Calculated properties

Task: estimate the PBE result for theta-CuGa2(001) (5.8 Å thick film).
Answer: near-Fermi-level density of states (DOS, window half-width ≈ 0.2 eV) 0.494 states/eV per atom